At the DD-r2SCAN level, the Alᵢ defect in AlN (spin-polarized, total moment 1 μB at charge state 0 and 0 μB at charge state -1, not the lowest-energy structure but a metastable one at charge state 0) (remark: such values missed their lab check) shows an emission linewidth at 0 K for hole capture by the -1 charge state of 0.41 eV.
At the DD-r2SCAN level, the V_{O}-C_{O} complex in monoclinic Ga₂O₃ (3-fold Ga-coordinated O site (mean distance 1.91 Å) and 4-fold Ga-coordinated O site (mean distance 2.01 Å), total magnetic moment 1 μB for q = +1 and 0 μB for q = 0, metastable configuration for q = 0) (remark: one charge is never the lowest (negative U); the host also self-traps holes; such values missed their lab check) shows an emission linewidth at 0 K for hole capture by the 0 charge state of 0.59 eV.
At the DD-r2SCAN level, the Fe_{Hf} defect in ordered Hf₀.₅Zr₀.₅O₂ (Pc, #7) (total spin moment of 5 μB in the -1 charge state and 4 μB in the -2 charge state) (remark: such values missed their lab check) shows a luminescence band width at 0 K for capture of an electron by the defect with charge -1 of 0.56 eV.
At the HISS level, the Mg_{C}-Ge_{C} complex in diamond (C) (total spin moment of 1 μB in the +1 charge state and 0 μB in the 0 charge state) (remark: it has rearranged away from the named sites; such values missed their lab check) shows a luminescence band width at 0 K for capture of an electron by the defect with charge +1 of 0.34 eV and an emission linewidth at 0 K for hole capture by the 0 charge state of 0.19 eV.
According to DD-r2SCAN, the Tc_{Ti} defect in rutile (TiO₂) (total spin moment of 0 μB in the +3 charge state and 1 μB in the +2 charge state) (remark: depends on the cell's size; such values missed their lab check) has a luminescence band width at 0 K for capture of an electron by the defect with charge +3 of 0.57 eV.
At the DFT-HSE06 level, interstitial H next to interstitial O in monoclinic HfO2 (P21/c) (net spin 1 μB at charge -2 and 0 μB at charge -3, in a metastable form at charge -2) (remark: one charge is never the lowest (negative U); the pair isn't bound at some charges; the host also self-traps holes; such values missed their lab check) shows an emission linewidth at 0 K for hole capture by the -3 charge state of 0.54 eV.
According to HISS, a vacancy of O in cubic Sc2O3 (Ia-3) (net spin 0 μB at charge +2 and 1 μB at charge +1) (remark: such values missed their lab check) has a luminescence band width at 0 K for capture of an electron by the defect with charge +2 of 0.59 eV and an emission linewidth at 0 K for hole capture by the +1 charge state of 0.60 eV.
At the DD-r2SCAN level, the Ti_{B} defect in cubic BAs (spin-polarized, total moment 0 μB at charge state +1 and 1 μB at charge state 0, not the lowest-energy structure but a metastable one at charge state +1) (remark: such values missed their lab check) shows a luminescence band width at 0 K for capture of an electron by the defect with charge +1 of 0.08 eV and an emission linewidth at 0 K for hole capture by the 0 charge state of 0.08 eV.